We ran DFT (r2SCAN) on an O atom (bonded to 3 In and 1 Zn; 3.64 Å from the defect) at interstitial H (charge -1; as a hydroxyl; nearest metals Zn at 2.3 Å, In at 2.6 Å, In at 2.7 Å, In at 2.8 Å and Ga at 2.9 Å) in low-density amorphous structure of InGaZnO4 at 4.75 grams per cubic centimetre (remark: not checked against measurements; a learned potential made the glass; metals trap two of the electrons, and in HSE06 such forms are almost never as stable as charge +1; includes a lasting rearrangement of the glass; without the cell's charged background, about 0.2 eV higher per unit of positive charge; with the core hole its sign may differ) and found that its initial-state O 1s core-level binding energy shift relative to the O average in the defect-free film is 0.47 eV and its O 1s binding energy shift in the initial-state approximation, relative to the same atom without the defect is -0.10 eV.